{"compound": "monoclinic HfO2", "space_group": "#14", "system": "Hf-site Ti complexed with Hf-site Zr, q = -1, S = 1/2, approximately C1 symmetry", "method": "HSE06 hybrid DFT", "net unpaired spin on all hafnium atoms combined [electrons]": 0.01, "net unpaired spin on all oxygen atoms combined [electrons]": 0.08, "net unpaired spin on all titanium atoms combined [electrons]": 0.90, "net unpaired spin on all zirconium atoms combined [electrons]": 0.00}